DFT results

Ti(C6H6)2(NH3)* → Ti(C6H6)(NH3)* + C6H6* on N/Ti-terminated TiN(100) by harmonic transition-state theory on optB88-vdW//rev-vdW-DF2 (remark: the same calculation in rev-vdW-DF2 missed its lab check on barriers; the path may rise further; only an estimate, as no saddle converged) -> log10 k_fwd (s⁻¹) at 200 °C 4.1, log10 k_fwd (s⁻¹) at 300 °C 5.5, log10 k_fwd (s⁻¹) at 400 °C 6.6, 300 °C reverse rate constant per site at unit coverages, log10(k/s⁻¹) -2.5
F diffusion along the (11-24)[1-100] symmetric tilt grain boundary in hcp Ru by r²SCAN (remark: this method missed its lab check) -> energy difference between substitutional F and the most stable state of F there 0.00 eV, relative energy of interstitial F, referenced to the most stable F state there 0.05 eV
(Mg, Zr) co-doped layered hexagonal Al0.75Sc0.25N with 4.17% Mg and 4.17% Zr on the cation sites, layers held flat, cell and ions relaxed to zero stress, single Al32Sc12Zr2Mg2N48 SQS cell by r²SCAN (remark: not checked against measurements) -> lattice parameter a 3.430 Å, c 4.297 Å
wurtzite AlN with Sr on 25% of the cation sites and Sn on 25% of the cation sites, stress-free, one quasi-random Al24Sr12Sn12N48 cell, single domain by HSE06 (remark: the same calculation in r2SCAN+rVV10 missed its lab check) -> d33 9.5 pm/V, d31 -3.1 pm/V, d15 -2.5 pm/V, film piezoelectric modulus d33,f under substrate clamping, along c 7.14 pm/V